DFT results

* AgSi2AsP2 [Cc, monoclinic]: PBEsol electron effective mass 0.26 electron masses
* chalcopyrite CuAlS2 [I-42d, tetragonal], +1% biaxial strain parallel to (001), zero out-of-plane strain: r2SCAN electron effective mass 0.23 electron masses; vs experimental value: unstrained CuAlS2 (I-42d): electron mass 0.12 m_e (single crystal, exciton reflectivity analysis)
* C6H9N3S2 [P21]: rVV10 electron effective mass 1.92 electron masses
* Bi2Te3 [P21/m]: r2SCAN+D4 electron effective mass 0.14 electron masses; vs experimental value: Bi2Te3 (tetradymite, R-3m): electron mass 0.58 m_e (density-of-states)